First-principles data

We ran RPBE on Mo (bcc) sigma-5 (210)[001] symmetric tilt boundary containing Br (areal solute density 1/0.89 nm⁻²) (remark: the same calculation in r2SCAN missed its lab check) and found that its solute segregation energy to the lowest-energy site from a substitutional site in bulk Mo (negative if bound) is -1.80 eV.
We ran PBEsol on Pb at the Mo(001)/TiN(001) coincidence interface (0.79 nm² of interface per solute atom, surface cell ratio 8:9, relative rotation 45°, residual TiN strain -0.7% / -0.7%) (remark: not checked against measurements; an idealized interface, with no sites tried inside the TiN) and found that its solute segregation energy to the lowest-energy site from a substitutional site in bulk Mo (negative if bound) is -1.74 eV.
We ran PBEsol on Co segregated to the coincidence interface between Mo(110) and Si-terminated 3C-SiC(111) (0.84 nm² of interface per solute atom, surface cell ratio 6:5, relative rotation 19.5°, residual SiC strain 2.3% / 0.2%) (remark: not checked against measurements; an idealized interface, with no sites tried inside the SiC) and found that its solute segregation energy to the lowest-energy site from a substitutional site in bulk Mo (negative if bound) is -0.72 eV.